DFT results

Q: What does HSE06 give for La2Mg2O12SbSr2Ta [P2_1, no. 4] (remark: with a line 88% as strong at 279 cm⁻¹)?
A: The HSE06-calculated position of the strongest infrared absorption line is 330 cm^-1.